DFT results

Q: What does r2SCAN+rVV10 give for CuMgInTe<sub>3</sub> (space group Cm, #8)?
A: The compression modulus is 46 GPa.

Task: estimate the PBEsol result for V<sub>2</sub>WRu (space group Fm-3m, #225).
Answer: compression modulus 273 GPa

Task: estimate the r2SCAN+rVV10 result for CsSeS (space group P-1).
Answer: compression modulus 14 GPa

Q: What does r2SCAN give for AgTi<sub>2</sub>O<sub>5</sub> (space group Cmcm, #63)?
A: The compression modulus is 175 GPa.